DFT results

* La2Pd2Ga3 in C2/m: DFT (r2SCAN) Vzz(La) 12.4 ×10²¹ V/m², ηQ(La) 0.70, La quadrupolar coupling magnitude 61.6 MHz, highest ν_NQR(La) 12.5 MHz, Vzz(Pd) 8.28 ×10²¹ V/m², ηQ(Pd) 0.76
* Pu4PI5 in C2/m, monoclinic: r2SCAN+U Fermi-level DOS projected onto Pu 6d orbitals (per eV per Pu atom) 0.28, Fermi-level DOS projected onto Pu 5f orbitals (per eV per Pu atom) 1.81, Fermi-level DOS projected onto P 3p orbitals (per eV per P atom) 0.065, Fermi-level DOS projected onto I 5p orbitals (per eV per I atom) 0.049
* Tl3U2NpS6 in C2/m, monoclinic: r2SCAN+rVV10 magnetization M 0.00 μ_B/atom
* La3Ni8In in R3m, rhombohedral: DFT (r2SCAN) ΔEf -0.26 eV/atom
* AgSc(CO3)2 in C2/c, monoclinic: r2SCAN shifted to the HSE06 gap refractive index extrapolated to infinite wavelength 1.83, electronic dielectric constant 3.35, n at 589 nm 1.86, long-wavelength birefringence 0.092, birefringence value (Δn) at λ = 589 nm 0.098, Abbe value 41
* NbVC in P3m1: DFT (r2SCAN) ΔEf -0.51 eV/atom
* Tl3Pb2US6 in C2/m, monoclinic: hybrid DFT (HSE06) calculated minimum vertical gap between the valence and conduction bands 2.36 eV
* Mg2RhGe2 in C2/m, monoclinic: DFT (r2SCAN) elastic constant C11 145 GPa, elastic constant C12 57.2 GPa, elastic constant C13 82.3 GPa, elastic constant C22 136 GPa, elastic constant C23 68.3 GPa, elastic constant C33 115 GPa